Calculated properties

isolated Fe adatom on Au(100) by r²SCAN+rVV10 -> distance to the nearest Au atom (at its lowest site) 2.52 Å, height above the clean surface's outermost atom (at its lowest site) 1.04 Å, Bader charge (at its lowest site) 0.74 e, magnitude of its Hirshfeld spin moment (at its lowest site) 3.37 μB